Compound, Theory, Remark, Cu-Cl separation at the saddle point for the dissociating bond [Å], Cl-Al bond length in the transition state (forming bond) [Å], Modulus of the imaginary harmonic frequency of the transition structure on a rigid slab [cm^-1], net Bader charge on the adsorbate in the activated complex [e], ZPE(TS) − ZPE(reactant state) [eV]
the reaction CuCl* + Al* → AlCl* + Cu* on Al-terminated θ-CuAl2(001), rev-vdW-DF2, "the saddle is only one stage's, and another may be higher; DFT didn't follow the whole path", 3.22, 2.20, 39, -0.85, -0.01